{"compound": "Rb6CaF8", "space_group": "Fm-3m", "method": "r²SCAN", "fraction of the positive contribution to thermal expansion canceled by modes with negative Grüneisen parameters at room temperature (r2SCAN) [%]": 3, "isochoric thermal pressure coefficient with all vibrational modes fully excited (r2SCAN) [MPa/K]": 2.42}
{"compound": "β-GaO(OH)", "space_group": "Pmn21", "method": "r2SCAN+rVV10", "magnetic moment per atom [μB/atom]": 0.00}
{"compound": "BaLu2MnO5", "space_group": "Pnma", "method": "r2SCAN+U", "magnetic moment per atom [μB/atom]": 0.00}
{"compound": "K3Na2AlGe2S8", "space_group": "No. 2", "method": "r²SCAN", "theoretical density [g/cm³]": 2.34, "formation energy ΔE_cp relative to the most competing phases [meV/atom]": 45, "cohesive energy of the solid [eV per atom]": 3.61}
{"compound": "MoSi2N4", "space_group": "No. 160", "experimental value": "MoSi2N4 (P-6m2): band gap = 1.94 eV (film, 2D layer grown by CVD)", "method": "DD-RSH-CAM with spin-orbit coupling", "calculated VBM–CBM gap [eV]": 2.56}
{"compound": "ordered ZnGeAs0.5P1.5", "space_group": "No. 5", "system": "(30-1) surface", "method": "r²SCAN", "γ_surf [J/m²]": 0.87}
{"compound": "Sc3GeSe2", "space_group": "No. 71", "method": "r2SCAN, from the optical spectrum", "intraband plasma frequency [eV]": 3.95}
{"compound": "TiSn2O6", "space_group": "No. 136", "method": "HSE", "V/N [Å³/atom]": 11.4}
{"compound": "ordered Ta0.25Nb0.75BO4", "space_group": "No. 115", "method": "HSE", "V/N [Å³/atom]": 8.8}
{"compound": "Cs2TlGaTe4", "space_group": "C2", "method": "r²SCAN", "theoretical density [g/cm³]": 4.93, "formation energy ΔE_cp relative to the most competing phases [meV/atom]": 42, "cohesive energy of the solid [eV per atom]": 2.69}
{"compound": "Sr2Pb", "space_group": "No. 225", "system": "temperature: 300", "method": "r²SCAN", "c-axis lattice thermal conductivity at room temperature from the Boltzmann transport equation with r2SCAN [W/(m·K)]": 2.79}
{"compound": "TmInN2", "space_group": "No. 166", "method": "r2SCAN+rVV10", "V/N [Å³/atom]": 13.0}
{"compound": "Sc4TiN5", "space_group": "No. 87", "system": "spin-orbit: if heavy", "method": "r²SCAN", "lowest principal value of ρ_e-ph at room temperature from r2SCAN with any correction for spin-orbit interaction [micro-ohm cm]": 20.49, "ratio of worst-direction to best-direction resistivity in r2SCAN, after any SOC correction": 1.11, "phonon-limited resistivity at 77 K from the Ziman formula (r2SCAN, including any spin-orbit correction) [micro-ohm cm]": 1.23, "temperature coefficient of the phonon-limited resistivity at room temperature [% per K]": 0.485, "r2SCAN Drude scattering time τ of electrons at room temperature, including any SOC correction [fs]": 14.2, "bare plasma frequency from the r2SCAN functional, after any correction for spin-orbit effects [eV]": 4.03}
{"compound": "ordered GeTe0.75Se0.25", "space_group": "No. 6", "method": "HSE", "calculated smallest valence-to-conduction band separation at the same k-point [eV]": 0.96}
{"compound": "Cu2HgZn2Si2Te8", "space_group": "No. 81", "system": "temperature: 600, bands: hse06, carriers: holes, doping: 19", "method": "perturbation theory (r2SCAN)", "high-frequency dielectric constant used as input to AMSET": 10.4}
{"compound": "Pt8Si3B", "space_group": "No. 8", "system": "element: B", "method": "a learned potential, harmonic, on a structure that the potential relaxed and DFT didn't", "lowest zone-center optical phonon frequency (MLIP, imaginary shown as negative) [cm-1]": 39, "highest zone-centre mode wavenumber from an ML force field neglecting LO/TO splitting [cm-1]": 569, "lowest vibrational wavenumber among modes that double the unit cell (machine-learned force field, negative when imaginary) [cm-1]": 18, "frequency of the most unstable phonon mode with a machine-learned interatomic potential (negative, or 0 if all modes are stable) [cm-1]": 0, "highest phonon wavenumber calculated with a machine-learning force field [cm-1]": 569, "mean phonon frequency ⟨ω⟩ (MLIP) [cm-1]": 209}